DFT results

The (210) surface of RuAl (Pm-3m) (unreconstructed, vicinal to (110), second lowest-energy edge termination in PBEsol at midway chemical potentials, whose least coordinated atom is Ru with 8 neighbours, with 0.5 fewer Al atoms per period than the crystal and its terraces would have) was studied in PBEsol (remark: not checked against measurements), where its work function φ equals 4.5 eV.
Within dielectric-dependent range-separated hybrid r²SCAN, Sn on In's site beside a vacancy of Se in free-standing monolayer InSe is found to have a q<sub>max</sub> (stable charge states) of 1 e and a lowest stable charge state of -1 e.
a free-standing (011) film of 8 cation layers cut from polar orthorhombic (Pca21) Hf0.5Zr0.5O2 (polar axis c, Hf and Zr in alternate planes, with 3 HCl taken up on each face per 37 Å² cell) was studied in r²SCAN+rVV10 (remark: not checked against measurements; it may have no barrier to the lower form; some molecules are loosely bound and turn easily; sensitive to the arrangement of H; only metastable; the k-mesh can miss a band edge), where its depth of the bulk conduction band minimum below the vacuum level of the positive polar face equals 3.19 eV and its electron affinity (EA) based on the bulk conduction band edge, on the face with negative polarisation charge equals 5.39 eV.
One impact of a neutral 8 eV He atom on W(100) without adsorbates (incident along the normal, on a line that passes 1.08 Å from W at the top and 1.44 Å from W 1.5 Å below the top, slab at 0 K, at the moment of the greatest force on the projectile) was studied in r²SCAN (remark: not checked against measurements; one trajectory, not a mean), where its potential energy change ΔE<sub>pot</sub> from the resting slab and far-off projectile equals 4.53 eV.
the Mo(CH<sub>2</sub>CHCH<sub>2</sub>) adsorbate on Mo(110) was studied in rev-vdW-DF2 (remark: this method missed its lab check), where its energy of formation from Mo(s), CH<sub>4</sub>(g) and H<sub>2</sub>(g) equals 2.35 eV.
An inhibitor layer of butanethiol (bound by BuSH + OH* → C4H9S* + H2O) on amorphous InGaZnO<sub>4</sub> with 6.9 OH/nm² (A = 1.16 nm², θ = 0.9 molecules nm⁻²) was studied in r²SCAN+rVV10 (remark: one patch of a glass that a learned potential made; the slab has a lower form), where its van der Waals surface coverage equals 0.29, its diameter of the largest pinhole in the layer equals 7.3 angstrom and its mean top-atom height of the adsorbed molecules above the surface equals 2.5 angstrom.
Zn-for-Sn substitution in suspended single-layer SnS with puckered (phosphorene-like) structure was studied in rev-vdW-DF2 (remark: not checked against measurements), where its formation energy when neutral (from hcp Zn and α-Sn) equals 0.04 eV.
The reaction HCOOH → CHO2* + H* (by C-H scission) on clean (0001) facet of Ru (slab cell with a surface area of 1.01 nm²) was studied in RPBE//r²SCAN+rVV10 (remark: r2SCAN+rVV10 missed its lab check on barriers; a lower path may exist; the saddle may be that of another motion), where its reaction barrier from the adsorbed state equals 0.62 eV and its apparent barrier (transition state vs. separated reactants) equals 0.46 eV.
Within CCSD(T)//ωB97X-D3(BJ), the gas-phase dissociative electron attachment e⁻ + ScMe2 → ScMe + CH3⁻ (remark: not checked against measurements) is found to have a thermochemical threshold E<sub>th</sub>(0 K) of 2.45 eV.
Within r²SCAN+rVV10//rev-vdW-DF2, atomic chlorine adsorbed as a layer on Al-terminated Al<sub>3</sub>Ti(110) (lateral cell area: 1.4 nm²) (remark: not checked against measurements) is found to have an E<sub>f</sub> per adsorbate at 0.7 nm⁻² (average, referenced to Cl<sub>2</sub>(g)) of -2.43 eV, an E<sub>f</sub> per adsorbate at 2.9 nm⁻² (average, referenced to Cl<sub>2</sub>(g)) of -2.45 eV and an E<sub>f</sub> per adsorbate at 4.3 nm⁻² (average, referenced to Cl<sub>2</sub>(g)) of -2.44 eV.
N<sub>2</sub> on Si-terminated TiSi(210) (b < c < a setting) was studied in optB88-vdW//rev-vdW-DF2 (remark: the same calculation in rev-vdW-DF2 missed its lab check on binding energies), where its ΔG of adsorption at 200 °C and a pressure of 10 Pa, harmonic adsorbate model equals 0.36 eV, its ΔG of adsorption at 300 °C and a pressure of 10 Pa, harmonic adsorbate model equals 0.58 eV and its ΔG of adsorption at 400 °C and a pressure of 10 Pa, harmonic adsorbate model equals 0.79 eV.
the gas-phase reaction GaCl3(CO) → GaCl3 + CO was studied in ωB97M-V//PBE0-D3(BJ) (remark: this method missed its lab check), where its enthalpy of bond dissociation at 298 K equals 27.4 kJ/mol, its ΔG<sub>r</sub> at 298 K and 1 bar equals -11 kJ/mol, its ΔG<sub>r</sub> at 500 K and 1 bar equals -39 kJ/mol and its ΔG<sub>r</sub> at 700 K and 1 bar equals -66 kJ/mol.
Within DD-r²SCAN, Ir<sub>Si</sub> in beta-Si<sub>3</sub>N<sub>4</sub> (overall spin moment 1 μB when the defect charge is 0, 2 μB when it is -1) (remark: the spin is unsure) is found to have a (0/-) defect level above the top of the valence band of 3.18 eV and a (0/-) defect level below the bottom of the conduction band of 3.77 eV.
Within r²SCAN, Ir<sub>i</sub> in monoclinic HfO<sub>2</sub> (P2<sub>1</sub>/c) (net magnetization 1 μB (q = 0), 0 μB (q = -1), metastable geometry for q = -1) (remark: one charge is never the lowest (negative U); from an extrapolated curve; such barriers missed their lab check, and real ones can be far lower) is found to have a classical e⁻ capture barrier (CCD curve crossing, q<sub>initial</sub> = 0) of 0.01 eV.
Within TASK on r²SCAN geometries, heavily doped InAs (F-43m) with 1.56% substitution of In by Zn ([Zn] = 2.8×10²⁰ cm⁻³) (periodically arranged neutral impurities, cell dimensions from r2SCAN+rVV10 for the undoped crystal, no spin-orbit interaction) (remark: not checked against measurements) is found to have an energy shift of the top of the valence band on doping, with the cores of the host atoms lined up of 0.034 eV, a spectral weight retained by the valence band edge of 99 %, a Zn character of the VBM of 0.9 %, a doping-induced conduction band edge shift (aligned at the host cores) of 0.030 eV, a spectral weight retained by the conduction band edge of 100 % and a zinc character of the conduction band edge of 0.6 %.
a single gas-phase pair of neutral W and Pt atoms (lowest state found, E<sub>int</sub>/V<sub>nn</sub>, with V<sub>nn</sub> the nuclear repulsion energy) was studied in scalar-relativistic r²SCAN (remark: not checked against measurements), where its screening function at r = 0.45 Å equals 0.0411, its screening function at r = 0.5 Å equals 0.0321, its screening function at r = 0.6 Å equals 0.0195, its screening function at r = 0.7 Å equals 0.0124, its screening function at r = 0.8 Å equals 0.00812 and its screening function at r = 0.9 Å equals 0.00536.
Tricarbonyl(trimethylenemethane)ruthenium adsorbed on a full inhibitor layer of butylphosphonic acid (bound by BuPO3H2 → PC4H10O3* + H*; 3.8 per nm²) on clean C54-TiSi<sub>2</sub>(001) (slab cell with a surface area of 1.57 nm²) was studied in transition-state theory on r²SCAN+rVV10 (remark: not checked against measurements; the slab has a lower form; with estimated vibrations), where its activation energy for molecular desorption from the Arrhenius equation at 250 °C equals 0.61 eV, its log10 of the pre-exponential factor for molecular desorption in s⁻¹ at 250 °C equals 17.6, its log10(k<sub>des</sub>/s⁻¹) for molecular desorption at 150 °C equals 10.2, its log10(k<sub>des</sub>/s⁻¹) for molecular desorption at 250 °C equals 11.6 and its log10(k<sub>des</sub>/s⁻¹) for molecular desorption at 350 °C equals 12.6.
Within r²SCAN, a nearest-neighbor Te<sub>Si</sub>–V<sub>Si</sub> pair in diamond cubic Si (Fd-3m) (overall spin moment 1 μB when the defect charge is -1, 0 μB when it is -2) (remark: it has rearranged away from the named sites; such values missed their lab check) is found to have a Franck–Condon energy E<sub>FC</sub> in final charge state -1, from the ground-state geometry of initial charge state -2 of 0.14 eV and a Franck–Condon energy E<sub>FC</sub> in final charge state -2, from the ground-state geometry of initial charge state -1 of 0.29 eV.
Within r²SCAN, the C11b MoSi2(110) / 15.5 O atoms per nm² / C11b MoSi2(110) junction (listed from the bottom up, close-packed rows parallel) (remark: an idealized interface; a lower structure may exist) is found to have a σ<sub>Bader</sub>(O) of -25.3 e/nm².
Within DD-PBE0 on HSE06 geometries, a nearest-neighbor V<sub>C</sub>–V<sub>Si</sub> pair in 4H-SiC (4H polytype, charge 0, spin 1, on the hexagonal site of Si and the quasi-cubic site of C, about Cs symmetry, nucleus: Si with 4 C at 1.83 to 1.90 Å, 1.83 Å from the atom with the most spin, mean of 2 alike) (remark: the ground state is unsure) is found to have an integrated spin magnetization in the atom's Voronoi volume of 0.011 electrons.
host O atom near the interface of a-HfO<sub>2</sub> on a-In<sub>3</sub>GaZn<sub>2</sub>O<sub>8</sub> (2.1 Å into the amorphous HfO2 from interface 2, total charge +1, reaction: O-H → H on another O, sought towards the channel's middle) was studied in r²SCAN (remark: one path at one site in one model; the start is hardly a minimum; only H's modes are counted, with one too many at the saddle; not checked against measurements), where its forward-barrier shift from zero-point motion with hydrogen equals -0.078 eV, its change in forward barrier height due to zero-point energy, deuterated equals -0.055 eV, its ΔE<sub>ZPE</sub>,rev (H) equals -0.093 eV, its zero-point shift of the backward barrier, ²H equals -0.066 eV, its ZPE(final state) − ZPE(initial state), H isotope equals 0.016 eV and its ΔE<sub>ZPE</sub> (reaction, D) equals 0.011 eV.
Within ωB97M-V//ωB97X-D3(BJ), the gas-phase ion-pair formation e⁻ + SnH2(NMe3) → SnH(NMe3)⁺ + H⁻ + e⁻ (remark: not checked against measurements) is found to have a thermochemical threshold E<sub>th</sub>(0 K) of 7.85 eV.
Interstitial H at the antiphase boundary on (110) in GaSb (F-43m) (charge +1) was studied in r²SCAN, where its Bader charge of H at the lowest-energy site in the fault equals -0.45 e, its nearest-neighbour distance of H at the lowest-energy site in the fault equals 1.671 angstrom, its Bader charge on H in the bulk-like region far from the fault equals -0.38 e and its shortest bond length of H in the bulk-like region away from the fault equals 1.77 angstrom.
The initial uptake of Hf(NO3)4 after the inhibitor acetylacetone (enol) (100 Pa; a full layer wherever it stays) on bare W(110) versus amorphous Si<sub>3</sub>N<sub>4</sub> with surface densities of 4.3 nm⁻² NH<sub>2</sub> and 4.3 nm⁻² NH (precursor supplied at 10 Pa) was studied in transition-state theory on rev-vdW-DF2//r²SCAN+rVV10 (no better than guessing on published processes) (remark: this method missed its lab check on sticking probabilities; first steps on ideal surfaces, not a film's selectivity; one patch of a glass that a learned potential made; the slab has a lower form; this approach missed its lab check on selectivity; uptake on Si3N4 may be too high; uptake on W(110) may be too high), where its log10(R_W(110)/R_Si<sub>3</sub>N<sub>4</sub>) for uptake at 250 °C equals 2.7 and its log10(R_W(110)/R_Si<sub>3</sub>N<sub>4</sub>) for uptake at 350 °C equals 3.4.
Within HSE06 on r²SCAN+rVV10 geometries, AlN (wurtzite), Ca content 4.17% and V content 2.08% of cation sites (zero stress, single Al<sub>45</sub>Ca<sub>2</sub>VN<sub>48</sub> SQS, lowest-energy unconstrained switching path found, 48 f.u. reversed) (remark: not checked against measurements) is found to have a polarization reversal barrier of 81.4 meV per formula unit.
the Sc/Si-terminated ScSi(010) surface with a layer of adsorbed CH<sub>3</sub> (lattice parameters c < a < b) (lateral cell area: 1.16 nm²) was studied in rev-vdW-DF2 (remark: the surface itself rearranges; at best metastable in rev-vdW-DF2; the program warned about an electronic state), where its work function for an areal density of 12.0 adsorbates per nm² equals 4.48 eV and its mean net charge per adsorbate from Bader analysis, coverage 12.0 per nm² equals -0.62 e.
a free-standing (011) slab of monoclinic (P21/c) ZrO<sub>2</sub> with 8 cation layers (HCl coverage of 1 per 38 Å² on each side) was studied in one-shot HSE06 on r²SCAN+rVV10 orbitals and geometries (remark: not checked against measurements; sensitive to the arrangement of H; the k-mesh can miss a band edge), where its depth of the bulk conduction band minimum below the mean vacuum level of the two faces equals 3.42 eV.
Within r²SCAN, the intrinsic stacking fault on the (111) plane of an fcc Ir<sub>0.75</sub>Rh<sub>0.25</sub> random solid solution (local composition same as the bulk alloy (unsegregated)) (remark: this method missed its lab check) is found to have a fault energy γ of 387 mJ/m².
the PH(NH<sub>2</sub>) + H⁺ + 2e⁻ channel in the electron ionization of gas-phase PH<sub>2</sub>(NH<sub>2</sub>) was studied in B2GP-PLYP-D3(BJ)//ωB97X-D3(BJ) (remark: not checked against measurements; a structure keeps a stray imaginary mode), where its thermochemical threshold E<sub>th</sub>(0 K) equals 16.66 eV.
Within r²SCAN+rVV10, the etch step (*Ge)2(*GeH)Si(OH) + H2O(g) → (*Ge)2Si(OH)2 + *GeH2 (H2O breaking the Si-Ge dimer bond) on Si<sub>0.5</sub>Ge<sub>0.5</sub>(100)(2×1) with two H per dimer (one on each atom) (Si center, neighbors before reaction O (1.66 Å), Ge (2.39 Å), Ge (2.39 Å) and Ge (2.46 Å), scission of the 2.46 Å bond, 1.22 nm² cell) (remark: not checked against measurements; one random arrangement of the alloy) is found to have an adsorption energy E<sub>ads</sub> before reaction (negative = exothermic) of -0.48 eV, an E<sub>rxn</sub> (product minus isolated reactants) of -1.00 eV and a relative energy of the product at the best site found (separated reactants as zero) of -1.06 eV.
Within r²SCAN-D4//ωB97X-D3(BJ), the electron-induced dipolar dissociation of gaseous SbCl<sub>2</sub>(NCO) into Cl⁻ and SbCl(NCO)⁺ (remark: not checked against measurements) is found to have a thermochemical threshold E<sub>th</sub>(0 K) of 7.97 eV.
gaseous MnO(OH) (name: hydroxooxomanganese) was studied in ωB97M-V//ωB97X-D3(BJ) (remark: not checked against measurements; spin-contaminated), where its vertical IE equals 9.99 eV, its adiabatic ionisation potential (AIP) equals 9.48 eV, its vertical electron affinity EA_v equals 1.80 eV, its adiabatic electron affinity EA_ad equals 1.95 eV and its vertical electron detachment energy of the anion equals 2.14 eV.